HISS gives a Si DB backed by three N atoms near the interface of Si3N4 with the polar faces of Al0.25Ga0.75N (5.1 Å into the amorphous Si3N4 from interface 2, the N face, (000-1), of Al0.25Ga0.75N against Si3N4, total charge 0, reaction: among the atoms of Si-H + NH3, a step that breaks Si-H, Si-H and N-H and forms Si-H, Si-H and H-N) (remark: one path at one site in one model; not checked against measurements) an initial-state energy relative to the isolated neutral passivated site and gas-phase NH3 of 0.70 eV and an E_final − [E(isolated neutral passivated site) + E(NH3, gas)] of 0.71 eV.